Simulation summary

- Sc2VAsO8 in I-4, +2% uniaxial strain along [001], other dimensions held: TASK (remark: doubtful: the differences between the cells may be largely numerical noise or rounding) average electron effective mass 3.42 m₀
- LaNO2Zr in Pmma: DFT (PBEsol) average electron effective mass 0.49 m₀
- CH8N4O4S in P-1, P = 1.5 GPa: optB88-vdW (remark: doubtful) average electron effective mass 5.11 m₀
- CSe2 in P42/mnm, P = 3 GPa: DFT (r2SCAN) (remark: doubtful) average electron effective mass 0.69 m₀
- Cd3Mg3S4Se2 in P3m1, (0001) plane strained biaxially by +1.5%: GLLB-SC average electron effective mass 0.23 m₀
- C7H9NO2S in P1, P = 3 GPa: r²SCAN+D3(BJ) (remark: doubtful: the cell isn't fully relaxed) average electron effective mass 1.69 m₀
- AuCs4O2RbSe in P4/mmm: DFT (PBEsol) (remark: doubtful) average electron effective mass 0.54 m₀
- O2Ta in I41/a, strained +4.5% in shear between [110] and [001]: HSEsol average electron effective mass 1.10 m₀
- HgMg2SeTe2 in C222: r²SCAN+SOC average electron effective mass 0.10 m₀
- brownmillerite Ba2In2O5, under uniaxial strain of +1% in the [010] direction: DFT (r2SCAN) average electron effective mass 0.27 m₀
- HS2V in R3m: EV93 (remark: doubtful) average electron effective mass 1.05 m₀
- CsSrCaO6Cl in R3: DFT (LDA) average electron effective mass 0.63 m₀
- SrLa2SnO6 in R3, +2% biaxial strain in the (0001) plane, other dimensions held: hybrid DFT (HSE06) average electron effective mass 0.49 m₀
- BaTa2S6 in C2/m, -1% biaxial strain in the (100) plane: hybrid DFT (HSE06) average electron effective mass 0.74 m₀
- BaFSe2Y in P4/mmm: mBEEF average electron effective mass 0.38 m₀
- O9Si4Sn in C2: AM05 (remark: doubtful) average electron effective mass 1.55 m₀
- TlSeS in P21/c: r²SCAN+D3(BJ) average electron effective mass 0.74 m₀
- BaZrO3 in P21/m: DFT (LDA) average electron effective mass 0.55 m₀
- As2O3 in R3m, under uniaxial strain of -1% in the [1-100] direction: rVV10 (remark: doubtful: it relaxed to a cell whose proportions differ from the given one's by over 8%) average electron effective mass 0.43 m₀
- Cu4ZnCdSi2S4Se4 in P1, -1% uniaxial strain along [010]: DFT (r2SCAN) average electron effective mass 0.18 m₀
- Ga3In5S8 in P3m1: DFT (LDA) average electron effective mass 0.15 m₀
- ilmenite-type GeMgO3, under uniaxial strain of -1.5% in the [1-100] direction: hybrid DFT (HSE06) average electron effective mass 0.35 m₀
- O4PtSi2 in P21/c: r²SCAN+rVV10 average electron effective mass 0.67 m₀
- Al6Ba4O12Te in I-43m, using the Sr4Al6O12Te cell parameters: rMS-RPBEl average electron effective mass 0.40 m₀